First-principles data

1. Er-substituted polar orthorhombic Hf0.5Zr0.5O2 with Er on 6.25% of cation sites and 1.56% of the O sites vacant to compensate it, (001) film at +2% biaxial strain, one quasi-random Hf15Zr15Er2O63 cell, uniform polarization reversal through the tetragonal structure: r2SCAN meta-GGA (remark: not checked against measurements; the tetragonal structure is no minimum here, so the path may pass by others) energy of the reversed state relative to the start, with the dopants left in place 12.8 meV per formula unit, spontaneous polarization (half the charge switched along c) 39.5 μC/cm²
2. hafnium oxide (Pca2_1), Sr–Sr defect pair (Sr_Hf–Sr_Hf), charge 0, spin 1, about C1 symmetry, nucleus: Sr with 8 O at 2.32 to 3.02 Å, part of the defect, 2.32 Å from the atom with the most spin: HSE06 hybrid DFT (remark: the electron may be partly the host's own) quadrupole coupling eQVzz/h of ⁸⁷Sr 45.9 MHz, field-gradient asymmetry η 0.65, net spin on the atom (in its Voronoi cell) 0.029 electrons, net s spin on the atom (in its PAW sphere) 0.008 electrons, net p spin on the atom (in its PAW sphere) 0.017 electrons, net d spin on the atom (in its PAW sphere) 0.017 electrons
3. monolayer of SnS-type PbGeTe2 whose upper sublayer holds Ge and Te and whose lower sublayer holds Pb and Te, in a form with the polar displacement along the diagonal, on its own relaxed lattice: r2SCAN meta-GGA (remark: not checked against measurements) energy relative to the polar form 31.19 meV per 4-atom cell
4. Ge diffusion along the Σ11 symmetric tilt grain boundary of fcc Cu with boundary plane (113) and tilt axis [1-10]: r2SCAN meta-GGA (remark: this method missed its lab check) migration barrier of the pair of substitutional Ge and a vacancy on Cu sites (along [1-10]) 0.43 eV, migration barrier of the pair of substitutional Ge and a vacancy on Cu sites (along [33-2]) 0.88 eV
5. zinc-blende SiGe (F-43m), W interstitial (W_i), an ordered alloy, charge +1, spin 1/2, about C3v symmetry, nucleus: Si with 4 Ge at 2.40 to 2.51 Å and 1 W at 2.44 Å, 2.44 Å from the atom with the most spin, mean of 3 alike: HSE06 hybrid DFT (remark: sensitive to the k-mesh; the isotropic part lacks core polarization) principal ²⁹Si hyperfine value (smallest in size) 5.93 MHz, principal ²⁹Si hyperfine value (middle in size) 9.01 MHz, principal ²⁹Si hyperfine value (largest in size) 9.16 MHz
6. protolytic elimination of HBr from SiBr4 + CH3SH to form SiBr3SCH3 in the gas phase: PW6B95-D3(BJ)//ωB97X-D3(BJ) (remark: the same calculation in ωB97M-V missed its lab check on activation energies; part of the path wasn't followed, so the barrier may be higher) activation enthalpy at 298 K (from separated reactants, singlet path) 101.0 kJ/mol
7. TiBr4 on Si(111) whose top Si atoms each carry one H, coverage 0.87 per nm², intact: r2SCAN+rVV10 shortest nonbonded distance from adsorbate Br to surface H 3.21 Å, largest change in Br-Ti bond length on adsorption 0.002 Å
8. Al1 Sc1 (Pm-3m), vacancy-mediated Co diffusion, on Sc's site, paired with a vacancy of Sc: optB86b-vdW on r2SCAN geometries (remark: not checked against measurements; the whole cell distorts, so it may depend on the cell's size; activation energies built on it missed their lab check) migration barrier (in all three dimensions) 1.37 eV, top of the highest hop in which the guest moves (above the lowest guest-vacancy pair) 1.48 eV
9. corundum (alumina), vacancy–La defect pair (Vac_O–La_Al), charge +2, atom: Al with 5 O at 1.75 to 1.94 Å, 2.2 Å from the defect: HSE06 ΔSCF on r2SCAN geometries (remark: such values missed their lab check, which had only other elements) core-level Al 2p binding-energy shift (relative to the perfect crystal) 0.91 eV
10. non-crystalline In-Ga oxide of metal composition In:Ga = 1:2, Ga atom (with a share of the trapped electrons; neighbours O at 1.86, 1.88 and 1.90 Å; nearest metal In at 2.50 Å; 2.56 Å from the defect) at interstitial H (charge -1; as a hydroxyl; nearest metals Ga at 2.3 Å, Ga at 2.4 Å, Ga at 2.6 Å, Ga at 3.0 Å and In at 3.3 Å): r2SCAN ΔSCF (remark: not checked against measurements; a learned potential made the glass; metals trap two of the electrons, and in HSE06 such forms are almost never as stable as charge +1; without the cell's charged background, about 0.2 eV higher per unit of positive charge) core-level Ga 2p binding-energy shift (relative to its element's mean in the defect-free film) -0.20 eV
11. shorted parallel-plate capacitor made of (0001)-oriented WZ Al0.67Sc0.33N and (111)-oriented, titanium-terminated TiN electrodes, 8 cation planes thick, ordered alloy with zigzag chains of the rarer cation, rock-salt TiN strained to fit the film, abrupt single-domain model, with Pt in place of the metal of the electrode's first plane at its top interface, polarized toward the top interface: r2SCAN+rVV10 (remark: not checked against measurements; the electrode is strained by up to 5.6%; an electrode reconstructed) out-of-plane electric field in the film (negative if it opposes the polarization) 9.3 MV/cm
12. the gas-phase dissociative electron attachment e⁻ + SnH3(hmds) → SnH2(hmds)⁻ + H, hmds: bis(trimethylsilyl)amido: PBE0-D3(BJ)//ωB97X-D3(BJ) (remark: not checked against measurements) thermochemical threshold energy at 0 K 0.78 eV
13. cobalt (Fm-3m), silver impurity atom on the (111) facet, unreconstructed, with the B step (close-packed, with a triangular microfacet), on the vicinal (332) surface with terraces 11.3 Å wide, one Ag per 7.3 Å of step, with Ag attached to the step as an adatom: r2SCAN+rVV10 on rescaled PBEsol geometries magnetic moment of Ag 0.0 μB
14. unsupported 6-cation-layer ZrO2 (010) slab cleaved from the antipolar Pbca phase, indexed on a 10.1 × 5.3 × 5.1 Å cell, with 2 HF taken up on each face per 51 Å² cell: LDA on r2SCAN+rVV10 geometries (remark: not checked against measurements; sensitive to the arrangement of H) magnitude of the difference between its faces' vacuum levels 0.01 eV
15. α-cristobalite SiO2(101) with 4.9 single silanols per nm², band of the Si-O stretch of OH bonded to Hf and Si (one mode per cell) at the reacting site after the step O-H* + Hf(NEt2)4 → O-Hf(NEt2)3* + HNEt2, 1.6 nm² cell: rev-vdW-DF2 (remark: the product may have lower forms) mean length of the stretching bonds 1.662 Å
16. gallium arsenide, Si–Se defect pair (Si_As–Se_As), in its lowest form at each charge: HSE06 hybrid DFT change in formation energy at a hydrostatic volume change of -1.5% (charge 0) 15 meV, change in formation energy at a hydrostatic volume change of +1.5% (charge 0) -16 meV, change in formation energy at -2% biaxial strain in the (001) plane in the most favourable orientation (charge 0) 13 meV, change in formation energy at +2% biaxial strain in the (001) plane in the most favourable orientation (charge 0) -31 meV, change in formation energy at -1% strain under uniaxial stress along [110] in the most favourable orientation (charge 0) 4 meV, change in formation energy at +1% strain under uniaxial stress along [110] in the most favourable orientation (charge 0) -8 meV
17. surface reaction Ir(acac)3(ads) → Ir(acac)2(ads) + acac(ads) on Ir(111) at an initial Zn coverage of 15.5 nm⁻², 1.61 nm² cell, acac: acetylacetonate: rev-vdW-DF2 (remark: this method missed its lab check on clean surfaces' barriers; the clean surface was searched harder than the layer; it binds differently on the clean surface; the clean surface's value is doubtful) energy of the transition state less that on the clean surface, both relative to the gas 2.38 eV
18. amorphous In-Ga oxide (In:Ga = 1:5), O atom (of a hydroxyl; neighbours Ga at 1.86 Å (which has 5 O), In at 2.26 Å (6 O); H at 0.982 Å; 0.98 Å from the defect) at interstitial H (charge +1; as a hydroxyl; nearest metals Ga at 2.3 Å, Ga at 2.5 Å, Ga at 2.7 Å, In at 2.9 Å and In at 3.1 Å): LAK with a full core hole on r2SCAN geometries (remark: such values missed their lab check; a learned potential made the glass) shift of the onset of the O K-edge absorption (relative to the same atom without the defect) 1.22 eV, shift of the centroid of the O K-edge absorption (relative to the same atom without the defect) 1.02 eV
19. carbon (Fd-3m), substitutional Cr atom (Cr_C), charge +1, 1 unpaired electron: r2SCAN meta-GGA (remark: rough, as its electronic state depends on the k-points; sensitive to a small gap between the defect's levels) on-site force constant of Cr (softest direction) 31.7 eV/Å², on-site force constant of Cr (intermediate direction) 36.5 eV/Å², on-site force constant of Cr (stiffest direction) 38.6 eV/Å²
20. oxygen-vacancy–nitrogen complex near the interface of an amorphous SiO2 film on amorphous InGaZnO4, 0.3 Å into the amorphous SiO2 from interface 1: HSE06 hybrid DFT (remark: one site in one model; shallow levels aren't counted; the passivant doesn't stay bonded at the defect; includes a wider rearrangement of the stack; a more oxidized form may be more stable; its depth differs with its charge) stable charge with the Fermi level at the VBM of amorphous InGaZnO4 5 e
21. adsorbate-free W(110), band of the bend of CH bonded to two C and two W (mixed with the bend of CH bonded to two C and W; C-C stretch of CH bonded to two C and W; the 3rd highest in wavenumber of 5 such; 2 modes per cell) at the reacting site after the step RuCp2 → Ru(C5H5)* + C5H5*, 1.1 nm² cell: r2SCAN+rVV10 (remark: such values missed their lab check in r2SCAN+rVV10; the product may have lower forms) harmonic wavenumber of the band's lowest mode 896 cm-1, harmonic wavenumber of the band's highest mode 905 cm-1
22. gallium nitride, N–H defect pair (N_i–H_i), net spin 0 μB at charge +2 and 1 μB at charge +1: DD-r2SCAN (remark: a lower electronic state was found; the pair isn't bound at some charges; such values missed their lab check) relaxation energy (charge +2, from the geometry of charge +1) 0.77 eV, Huang Rhys factor (charge +2, from the geometry of charge +1) 23, effective phonon energy (charge +2, along the +2/+1 configuration coordinate) 29 meV, relaxation energy (charge +1, from the geometry of charge +2) 1.10 eV, Huang Rhys factor (charge +1, from the geometry of charge +2) 26, effective phonon energy (charge +1, along the +2/+1 configuration coordinate) 40 meV
23. α-germanium selenide (Pnma), Ni atom occupying a Ge lattice site (Ni_Ge): HSE06 hybrid DFT (remark: this method missed its lab check on levels) classical barrier to nonradiative capture (electron capture at charge 0) 0.30 eV
24. orthorhombic (Pca2_1) Hf0.5Zr0.5O2(001) ferroelectric capacitor with Mo(110) electrodes at zero bias, 8 cation planes thick, ordered alloy, bcc Mo strained to fit the film, abrupt single-domain model, polarization counted from cubic fluorite, with Ru in place of the metal of the electrode's first plane at its top interface, polarized away from the top interface, at the interface that the polarization points away from: r2SCAN+rVV10 (remark: not checked against measurements) areal density of contacts from the film's Hf to the electrode's Ru 10.1 per nm², shortest length of contacts from the film's Hf to the electrode's Ru 2.89 Å, mean length of contacts from the film's Hf to the electrode's Ru 3.32 Å
25. the reactant complex of the gas-phase abstraction SiH(N(CH3)2)3 + Cl → Si(N(CH3)2)3 + HCl, doublet: ωB97X-D3(BJ) net spin population on the first reactant's atoms 0.49
26. amorphous In-Ga-Zn-O (In:Ga:Zn = 3:1:2), O atom (bonded to 2 In and 2 Ga; 3.27 Å from the defect) at an O vacancy (charge +2; the missing O was bonded to 1 In, 2 Ga and 1 Zn; nearest metals Zn at 2.2 Å, Ga at 2.3 Å, Ga at 2.4 Å, In at 2.5 Å and Zn at 3.4 Å): HSE06 on r2SCAN geometries (remark: such values missed their lab check; a learned potential made the glass) quadrupole coupling C_Q of ¹⁷O 3.22 MHz
27. underdense amorphous InGaZnO4 of density 4.75 g/cm³, O atom (neighbours Ga at 1.85 Å (which has 3 O), Ga at 1.90 Å (4 O), Zn at 2.07 Å (4 O); 3.34 Å from the defect) at an O vacancy holding one H (charge 0; as H on metal; the missing O was bonded to 2 In, 1 Ga and 1 Zn; nearest metals In at 1.9 Å, In at 2.5 Å, Zn at 2.6 Å, Ga at 2.9 Å and Zn at 3.4 Å): r2SCAN meta-GGA (remark: a learned potential made the glass; it may ionize in a larger cell; this form is never the stable one in HSE06) net s spin on the atom (in its PAW sphere) 0.010 electrons, net p spin on the atom (in its PAW sphere) 0.045 electrons
28. magnesium aluminate spinel (Fd-3m), Zn atom occupying an Al lattice site (Zn_Al): r2SCAN with HSE06 band edges (remark: a further charge may be stable; this method missed its lab check) highest stable charge 0.00 e, lowest stable charge -1 e
29. Al4 As1 Sb3 (P-43m), H atom occupying a Sb lattice site (H_Sb), an ordered alloy, in the growth that favours it most, with chemical potentials relative to the elements of -0.71 eV for H and -0.48 eV for Sb: r2SCAN+rVV10 with HSE06 band edges (remark: not checked against measurements) formation energy with Fermi level at valence band top (charge +2) 2.41 eV, formation energy with Fermi level at valence band top (charge +1) 2.88 eV, formation energy with Fermi level at valence band top (charge 0) 3.04 eV, formation energy with Fermi level at valence band top (charge -1) 4.28 eV, formation energy with Fermi level at valence band top (charge -2) 5.53 eV, formation energy with Fermi level in mid gap 3.04 eV
30. Mo-doped In2O3 (Ia-3, 9.5×10²⁰ cm⁻³, 3.12% of In sites substituted), periodic array of neutral dopants, site beside 6 O, at the undoped r2SCAN lattice, site symmetry -3: r2SCAN meta-GGA (remark: not checked against measurements; another form is close in energy, and other methods may prefer it) mean nearest-neighbor distance of Mo 2.124 Å, displacement of Mo from the lattice site 0.00 Å, magnetic moment per dopant 2.83 μB, mean nearest-neighbor distance of the replaced atom in the undoped host 2.183 Å, mean linear lattice strain if the cell were freed -0.045 %, linear lattice strain per dopant density -0.48 Å³
31. luzonite Ga3AlAs4 (P-43m), F interstitial (F_i), an ordered alloy: HSE06 hybrid DFT distance from the F atom to its nearest neighbour, Al (charge +1) 1.76 Å, distance from the F atom to its nearest neighbour, Al (charge -1) 1.82 Å
32. stack of 3 WS2 monolayers arranged AbA, BcB, CaC from bottom to top, sites lettered from the bottom, anions in capitals: optB86b-vdW (remark: not checked against measurements; this method probably binds layers somewhat too strongly) interlayer binding energy (per interface) 24.99 meV/Å²